Simulation summary

With r2SCAN+rVV10, we obtain for a wurtzite Al0.86B0.14N(0001) film sandwiched between V-terminated VN(111) electrodes under short-circuit conditions (t = 8 cation layers, cation-ordered alloy (minority species in zigzag chains), VN (B1) strained to lattice-match the film, monodomain state) (remark: not checked against measurements; an interface reacted; sensitive to spin) an electric displacement field in the film's middle of 140.2 μC/cm².